Formula  Space group  System  Method  Remark  Volume [Å^3/atom]
monoclinic AlGa3S4I4  Cm  -  r²SCAN+D3(BJ)  -  29.5
monoclinic TaPt3Se8  C2/m  at 2 GPa  HSE06+D3(BJ)  -  19.6
rhombohedral ScAl2SiNO  R-3m  -  MACE-MPA-0 (machine-learned potential)  doubtful: it relaxed to a cell whose proportions differ from the given one's by over 8%  13.9
Ta4CrFe3  I4/mmm  I4/mmm order with 42% unlike pairs  DFT-r2SCAN  doubtful  14.4
orthorhombic TiWO5  Pmc2_1  -0.75% uniaxial strain along [100]  DFT-PBEsol  -  15.8
rhombohedral In3BSb4  R-3m  at 6 GPa  DFT-r2SCAN  doubtful: it relaxed to a cell whose proportions differ from the given one's by over 8%  23.0
orthorhombic Nb3Pd4Si4  Immm  -  MACE-MPA-0 (machine-learned potential)  -  15.1
GaAl4P4Sb  R3m  -  GFN1-xTB (tight binding)  -  22.2
Heusler MnCo2Ge  -  -0.8% biaxial strain in the (001) plane  DFT-r2SCAN  -  11.4
rhombohedral Mg3Sc2O6  R3m  -  DFT-HSE06  -  12.2
rhombohedral Ba2TlNbO6  R-3  -  DFT-HSE06  -  14.8
Sr2UMgO6  Fm-3m  -  DFT-PBEsol  -  13.8
Pt2Si3  P63/mmc  at 4 GPa  DFT (LDA)  -  15.3
orthorhombic CrNi3  Pmmm  +1% biaxial strain in the (001) plane  PET-OMat-S (machine-learned potential)  -  11.0
monoclinic Mg2MnWO6  P2_1/c  no spin  DFT-PBEsol  -  9.7
hexagonal WAl2  P6_422  -  MACE-MPA-0 (machine-learned potential)  -  15.2